Computed values

According to DFT-PBEsol, the (110) surface of zinc-blende GaP (F-43m) (9.6 Å film) has an average nearest-neighbor distance ⟨d_NN⟩ of 2.338 Å, a distance between the top and bottom atomic planes of the slab of 8.103 Å and a shortest interatomic contact of 2.319 Å.

According to DFT-PBEsol, ordered TiGe0.5Si1.5(1 0 0) (C2, no. 5) (8.4 Å thick layer) has an average nearest-neighbor distance ⟨d_NN⟩ of 2.535 Å, a distance between the top and bottom atomic planes of the slab of 6.455 Å and a shortest interatomic contact of 2.490 Å.